According to r²SCAN+rVV10, a shorted ferroelectric capacitor with P4mm KNbO₃(001) meeting the terminal Ru plane of RuAl(001) at both interfaces (16 cation planes thick, ending in NbO2 below and KO above, CsCl-type RuAl strained to fit the film, abrupt single-domain model, polarized toward the top interface) (remark: not checked against measurements; the electrode is strained by up to 5.8%) has a through-thickness strain in the middle of the film relative to bulk strained to the same in-plane lattice of -0.9 %.